{"formula": "Ti₂W₂C₃", "sg": "C2/m", "case": "(001) surface, 5.1 Å slab", "xc": "DFT-PBEsol", "work function [eV]": 4.4}
{"formula": "Mg₂Y₃Au₃Zn", "sg": "Amm2", "case": "(010) surface, 13.0 Å slab", "xc": "DFT-PBEsol", "work function [eV]": 3.4}
{"formula": "MoRuAl", "sg": "I4mm", "case": "(110) surface, 6.2 Å slab", "xc": "DFT (r2SCAN)", "work function [eV]": 4.5}
{"formula": "Nb₆Ru₇", "sg": "R-3m", "case": "(10-11) surface, 13.1 Å slab", "xc": "HISS", "work function [eV]": 4.1}
{"formula": "Ba₂PtPd", "sg": "P2₁/m", "case": "(010) surface, 9.2 Å slab", "xc": "DFT-PBEsol", "work function [eV]": 2.8}
{"formula": "Ti₃AgS₆", "sg": "R-3", "case": "(11-20) surface, 11.7 Å slab", "xc": "r²SCAN+D3(BJ)-ATM", "work function [eV]": 5.5}
{"formula": "Pd₇CuAs₂", "sg": "I4/mmm", "case": "(100) surface, 5.9 Å slab", "xc": "hybrid DFT (HSE06)", "work function [eV]": 4.7}
{"formula": "AgAuSn", "sg": "F-43m", "case": "(110) surface, 6.8 Å slab", "xc": "hybrid DFT (HSE06)", "work function [eV]": 4.4}
{"formula": "Ni₂Al₅", "case": "(001) thin film, ~10 Å thick, outermost Al replaced by Ti", "xc": "DFT (r2SCAN)", "work function [eV]": 3.9}
{"formula": "Au₂GeSb", "sg": "R-3m", "case": "(11-20) surface, 5.9 Å slab", "xc": "HISS", "work function [eV]": 4.9}
{"formula": "Sc3PtGa5", "sg": "P-62m", "case": "(10-10) surface, 17.2 Å film", "xc": "DFT (r2SCAN)", "work function [eV]": 3.8}
{"formula": "Hf₂Au₃", "sg": "I4/mmm", "case": "(110) surface, 7.3 Å slab", "xc": "DFT-PBEsol", "work function [eV]": 4.4}
{"formula": "MgVGe", "sg": "P4/nmm", "case": "(100) surface, 5.7 Å slab", "xc": "DFT-PBEsol", "work function [eV]": 4.2}
{"formula": "Cr₃B₂", "sg": "P4/mbm", "case": "(101) surface, 7.6 Å slab", "xc": "DFT (r2SCAN)", "remark": "doubtful: the cells may be in different spin or electronic states, so their differences needn't come from the stated change", "work function [eV]": 4.2}
{"formula": "Mo₂Ni", "sg": "I4/mcm", "case": "(101) surface, 9.2 Å slab", "xc": "DFT-PBEsol", "work function [eV]": 4.7}
{"formula": "rhodium monoarsenide (RhAs)", "case": "(100) thin film, ~11 Å thick, outermost As replaced by P", "xc": "DFT (r2SCAN)", "work function [eV]": 5.2}
{"formula": "Co₃NiCu₂", "sg": "P-6m2", "case": "(11-20) surface, 7.4 Å slab", "xc": "DFT (r2SCAN)", "work function [eV]": 4.4}
{"formula": "BaSr₂RhO₅", "sg": "Immm", "case": "(010) surface, 11.9 Å slab", "xc": "DFT (r2SCAN)", "work function [eV]": 3.9}
{"formula": "HfNbN2", "sg": "Pbcm", "case": "(100) surface, 12.2 Å film", "xc": "hybrid DFT (HSE06)", "work function [eV]": 4.1}
{"formula": "Ba2CaNbO6", "sg": "C2/m", "case": "(010) surface, 5.9 Å film", "xc": "DFT-PBEsol", "work function [eV]": 5.1}
{"formula": "Nb₂IrAl₃", "sg": "P6₃/mmc", "case": "(10-10) surface, 8.9 Å slab", "xc": "DFT-PBEsol", "work function [eV]": 4.0}
{"formula": "Mg₃Ag₃Zn₂", "sg": "Immm", "case": "(100) surface, 5.0 Å slab", "xc": "hybrid DFT (HSE06)", "work function [eV]": 3.7}
{"formula": "Sc₇Co₂Se₂", "sg": "Imm2", "case": "(010) surface, 20.7 Å slab", "xc": "hybrid DFT (HSE06)", "work function [eV]": 3.7}
{"formula": "hafnium nitride (HfN)", "sg": "P6₃/mmc", "case": "(10-10) surface, 10.8 Å slab", "xc": "r²SCAN+D3(BJ)", "work function [eV]": 3.9, "experimental value": "HfN (Fm-3m): work function = 3.7 eV"}